## (111) L12 VPd<sub>3</sub> surface, 4.4 Å thick film
MEAM (force field) results
E<sub>surf</sub>: 1.8 J/m²

## MgIr<sub>2</sub>Sn<sub>2</sub>, thin (10-10)-oriented layer, thickness ≈ 12 Å, indices referred to the ordered cell, Pt substituted for the outermost Ir
mTASK results
electron work function: 4.3 eV

## (100) YZrBi surface (space group P4/nmm), 6.5 Å thick film
DFT (r2SCAN) results
density of electronic states g(E) within roughly 0.2 eV on either side of the Fermi level: 0.932 states/eV per atom

## BaCuZn<sub>2</sub> (space group R-3m), neutral native Zn interstitial, 32-atom simulation cell, with respect to the elemental phases
MACE-MPA-0 (machine-learned potential) results
E<sub>form</sub>: 0.3 eV

## ordered CoAs<sub>0.25</sub>Sb<sub>0.75</sub> (space group Pmm2), Bi substituting for As, 1/4 substitution
DFT (PBEsol) results
density of electronic states g(E) within roughly 0.4 eV on either side of the Fermi level: 0.719 states/eV per atom

## (100) Pd<sub>5</sub>Zn<sub>2</sub>Al surface (space group I4/mmm), 6.0 Å thick film
DFT (PBEsol) results
E<sub>surf</sub>: 1.7 J/m²

## BaMgS<sub>2</sub>O<sub>8</sub> (space group R-3), Nb substituting for S, 1/8 substitution
hybrid DFT (HSE06) results
energy of substitution: 0.5 eV

## NbAsSe5 (space group P21/m), sheet, 2 layers
HSE06+D3(BJ) results
remark: doubtful
density of electronic states g(E) within roughly 0.2 eV on either side of the Fermi level: 0.275 states/eV per atom